Simulation summary

moly disulfide [C2/m, no. 12]; RPA@r2SCAN; formation enthalpy: -0.8 eV atom⁻¹ [measured: MoS2 (molybdenite, C7, P63/mmc): formation enthalpy = -276.1 kJ/mol (298.15 K)]
Ni4Mo [R-3m, no. 166]; PBEsol; formation enthalpy: 0.1 eV atom⁻¹
perovskite magnesium metagermanate [Pnma, no. 62]; rev-vdW-DF2; formation enthalpy: -2.3 eV atom⁻¹ [measured: MgGeO3 (phase not stated): formation enthalpy = -1208.3 kJ/mol (298 K)]
Hf2S2SeTe [Cm], Cm order with 50% unlike pairs; rVV10; formation enthalpy: -1.2 eV atom⁻¹
iron palladium [Pm-3m, no. 221]; PBEsol (remark: not the ground state); formation enthalpy: 0.1 eV atom⁻¹
C14H12F4Br2N2 [P21/c, no. 14]; LDA; formation enthalpy: -0.4 eV atom⁻¹
ZrHfC2 [P-3m1, no. 164]; PBEsol; formation enthalpy: -0.9 eV atom⁻¹
GaCoRhTi [F-43m, no. 216]; SevenNet-0 (machine-learned potential) (remark: not the ground state); formation enthalpy: -0.7 eV atom⁻¹